Simulation summary

1. Ir2ScZr (P4/mmm, No. 123): DFT (r2SCAN) (ρλ)_ab 18.86 10⁻¹⁶ Ω m², c-axis resistivity–mean free path product 6.754 10⁻¹⁶ Ω m²
2. Rh4Co (I4/m): DFT (PBEsol) ΔHf 0.04 eV/atom
3. S2Se2SnTi (P-3m1, No. 164): rVV10 second-order elastic constant C44 6.59 GPa, ν (Hill average) 0.291
4. AgMgY4 (P4/mmm, No. 123): MACE-MPA-0 (machine-learned potential) ΔHf -0.13 eV/atom